DFT results

When the reaction O-H* + MoCp2H2 → O-MoH(C5H5)2* + H2 (MoCp2H2 = bis(cyclopentadienyl)dihydridomolybdenum) on O-terminated TiN(111) with 1 ML O on the sites of the next N layer and H on 1/3 of the O atoms (0.93 nm² cell, gas at 10 Pa) is calculated with transition-state theory on r²SCAN+rVV10 (remark: this method missed its lab check on sticking probabilities; from a constrained structure, not a true saddle; with estimated vibrations), the log10 of the net rate per site in s⁻¹, ignoring competing reactions (150 °C) is -5.1, the log10 of the net rate per site in s⁻¹, ignoring competing reactions (250 °C) is -4.2, the log10 of the net rate per site in s⁻¹, ignoring competing reactions (350 °C) is -3.6 and the log10 of the net rate per site in s⁻¹, ignoring competing reactions (450 °C) is -3.1.

When slip by [100] on (010) in TaP (I41md) (between atomic planes 1.66 Å apart) is calculated with PBEsol on r²SCAN geometries (remark: not checked against measurements), the unstable stacking fault energy (also relaxed sideways) is 2575 mJ/m².